## Sc6In2N in Fm-3m, neutral H interstitial, 36-atom cell
optB88-vdW results
density of states N(E) averaged over approximately EF ± 0.4 eV: 0.925 states/eV per atom

## LaRuFeP2 in I-4m2, (100) surface, 7.8 Å film
HISS results
calculated E_gap: 0.00 eV

## monoclinic intermetallic Co3Rh2PtNi2 in Cm
DFT (PBEsol) results
atomic volume: 12.0 Å3/atom

## orthorhombic intermetallic Ti3In(001) in Pmmn, 10.5 Å film
HSE06 hybrid DFT results
density of states N(E) averaged over approximately EF ± 0.2 eV: 0.643 states/eV per atom